Crystal & Space group & System & Method & Mean in-plane stress, positive in tension [GPa] \\
\hline
AgZn3 & P-6m2, No. 187 & biaxially strained by +3.6% in the (0001) plane, cell otherwise fixed & PBE+D4 & 6.009 \\